Q: What does r2SCAN-D4/SMD//B3LYP-D4 with no outer waters give for the aqueous conversion of [In(C7H5O3)(OH)(H2O)4]⁺ (octahedral, singlet, ligand bound by 1 carboxyl O, protonated at phenolic O) to [In(C7H4O3)(H2O)4]⁺ (octahedral, singlet, ligand bound by 1 carboxyl O and 1 phenolic O) (balanced by liquid water; ligand, in any protonation state: salicylate) (remark: not checked against measurements)?
A: The standard Gibbs energy change at 25 °C is 9.1 kJ/mol.

Task: estimate the ωB97M-V/SMD//B3LYP-D4 with no outer waters result for the aqueous conversion of [Bi(C2H8NO)(OH)(H2O)5]³⁺ (distorted pentagonal bipyramidal, singlet, ligand bound by 1 alcohol OH, protonated at amine N and coordinated alcohol O) to [Bi(C2H7NO)(H2O)6]³⁺ (dodecahedral, singlet, ligand bound by 1 alcohol OH and 1 amine N, protonated at coordinated alcohol O) (balanced by liquid water; ligand, in any protonation state: ethanolamine) (remark: not checked against measurements).
Answer: standard Gibbs energy change at 25 °C -3.5 kJ/mol

Task: estimate the PBE0-D3(BJ)/SMD//B3LYP-D4 with no outer waters result for the aqueous conversion of [Cu(C2HO4)(H2O)5]⁺ (octahedral, doublet, ligand bound by 1 carboxyl O, protonated at carboxyl O) to [Cu(C2HO4)(H2O)3]⁺ (square pyramidal, doublet, ligand bound by 2 carboxyl O, protonated at carboxyl O) (balanced by liquid water; ligand, in any protonation state: oxalate) (remark: not checked against measurements).
Answer: standard Gibbs energy change at 25 °C -2.0 kJ/mol

Q: What does PBE0-D3(BJ)/SMD//B3LYP-D4 with no outer waters give for the aqueous conversion of [Cu(C6H5N3)(H2O)2]⁺ (distorted T-shaped, singlet, ligand bound by 1 ring N, protonated at ring N) to [Cu(C6H5N3)(H2O)3]⁺ (tetrahedral, singlet, ligand bound by 1 ring N, protonated at ring N) (balanced by liquid water; ligand, in any protonation state: benzotriazole) (remark: not checked against measurements)?
A: The standard Gibbs energy change at 25 °C is 9.3 kJ/mol.